DFT results

Y2AgAu (space group Fm-3m)
functional: r²SCAN
dip position in the reflection spectrum: 460 nm
reflectivity at the dip wavelength: 25 %

AlCCr3 (space group Pm-3m)
functional: r²SCAN
dip position in the reflection spectrum: 570 nm
reflectivity at the dip wavelength: 46 %

Cu2La3P4Zn2 (space group P-3m1)
functional: r²SCAN
dip position in the reflection spectrum: 430 nm
reflectivity at the dip wavelength: 36 %

AlCCa (space group R-3m)
functional: r2SCAN+rVV10
dip position in the reflection spectrum: 500 nm
reflectivity at the dip wavelength: 20 %

Sr2Cu6GaAl (space group R-3m)
functional: r²SCAN
dip position in the reflection spectrum: 720 nm
reflectivity at the dip wavelength: 68 %

CaMgAu4 (space group P6/mmm)
functional: r²SCAN
dip position in the reflection spectrum: 410 nm
reflectivity at the dip wavelength: 36 %

Ir3Mg2Ti2 (space group R-3m)
functional: r²SCAN
dip position in the reflection spectrum: 460 nm
reflectivity at the dip wavelength: 42 %

Ge2NaPd2 (space group I4/mmm)
functional: r²SCAN
dip position in the reflection spectrum: 520 nm
reflectivity at the dip wavelength: 50 %